First-principles data

Within optB88-vdW//rev-vdW-DF2, CH3CH2C(O)CCCHCHC adsorbed on the Mo(321) surface (remark: the same calculation in rev-vdW-DF2 missed its lab check) is found to have a formation energy (gas-phase references: CH4, H2O, H2) of 5.16 eV.